1. Ta6InSn (Pm-3): SevenNet-0 (machine-learned potential) formation enthalpy 0.01 eV atom⁻¹
2. ZnCd5Se3TeS2 (Pm): PET-MAD-S 1.6 (machine-learned potential) formation enthalpy -0.75 eV atom⁻¹
3. Ti4CoAl3 (Cm): GGA-PBEsol formation enthalpy -0.26 eV atom⁻¹
4. MgLaIrGe2 (I-4m2): BEEF-vdW (remark: doubtful: it includes the strain energy of another functional's geometry) formation enthalpy -0.63 eV atom⁻¹